Simulation summary

With r2SCAN+rVV10 shifted to the HSE06 gap, we obtain for Cs$_2$HgI$_2$F$_2$ (#139) an absorption threshold for vertical transitions at α = 1 μm⁻¹ of 3.47 eV, a calculated onset energy in excess of the band gap E$_g$ of 0.33 eV, an absorption threshold for vertical transitions at α = 10 μm⁻¹ of 4.15 eV, an α at 589 nm (direct transitions only) of 0.00 per μm and a photovoltaic efficiency limit of a 0.5 μm film from direct optical transitions of 1.5 %.
With r2SCAN+rVV10 shifted to the HSE06 gap, we obtain for Ba6Zn6ZrS14 (I4/mcm) a calculated onset energy in excess of the band gap E$_g$ of 0.15 eV, an absorption threshold for vertical transitions at α = 10 μm⁻¹ of 3.54 eV, an α at 589 nm (direct transitions only) of 0.00 per μm and a photovoltaic efficiency limit of a 0.5 μm film from direct optical transitions of 7.0 %.
Calculations on Na2CeI6 (R-3) with r2SCAN+rVV10 yield an E$_{hull}$ of 26 meV per atom, a cohesive energy E$_c$ of 3.07 eV/atom, a crystal density of 4.43 g/cm^3 and an energy of formation including the spin-orbit interaction of -1.362 eV/atom.
With r2SCAN meta-GGA, we obtain for Rh$_2$PtZn$_3$ (#164) an unscreened intraband plasma energy of 6.13 eV, a minimum principal-axis bare plasma energy ħω_p,min of 5.81 eV, a first (lowest) plasmon energy of 19.26 eV, a localized surface plasmon resonance quality factor −ε$_1$/ε$_2$ at 633 nm of 0.10, a solar absorptance α$_s$ (opaque) of 38 % and a daylight transmission at 10 nm thickness of 26 %.